Calculated properties

* Ag2MgTe2 in P-3m1, (10-11) surface: r²SCAN+rVV10 surface energy σ 0.56 J/m2
* AlTi$_{3}$N$_{2}$ MAX phase: r2SCAN average interband ε$_{2}$ from 800 to 2500 nm 40.0, volume-normalized absorption cross-section of a small spherical particle in water, averaged over λ = 700–1350 nm 3.5 μm² per μm³, volume-normalized absorption cross-section of a small spherical particle in water, averaged over λ = 400–700 nm 17.2 μm² per μm³
* Ca$_{2}$BiMnTe$_{4}$ in Imma: r2SCAN atomic volume 31.3 Å3/atom
* Ag$_{2}$HgCd$_{2}$ in I4/mmm: r²SCAN+rVV10, from the Fermi surface direction-averaged plasma frequency 8.11 eV
* Pt$_{2}$S$_{5}$ in Pmmm: r²SCAN+rVV10 compression modulus 72 GPa
* KCuS2 in C2/c: r2SCAN atomic volume 27.1 Å3/atom
* Fe$_{5}$AlS$_{8}$ in F-43m: PBEsol net spin moment 0.00 μ_B/atom
* FeNiAs$_{6}$ (110) in Pn-3, spin polarisation off: r2SCAN surface energy σ 1.18 J/m2
* Sc3MgRu4 in Im-3m: r²SCAN, with independent particles film k at 365 nm 2.37, film refractive index at 365 nm 3.35
* TaW₂TcS₈ in Cmcm: HSE06+D3 calculated E$_{g}$ 1.03 eV
* ThGe in Cmcm: r2SCAN energy relative to the most stable decomposition products 113 meV/atom, D(E$_{F}$) 0.39 per eV per atom
* LiMgTiWO$_{6}$ in R3: r²SCAN+rVV10 spin polarization P of the electric current (P < 0 for minority spin) 100 %, root mean square Fermi velocity 2.51 10⁵ m/s, lowest intraband plasma frequency over all polarization directions 1.78 eV, ρλ 32.7 10⁻¹⁶ Ω m², minimum ρλ over the transport axes 24.9 10⁻¹⁶ Ω m², resistivity × electron MFP, worst axis 38.8 10⁻¹⁶ Ω m²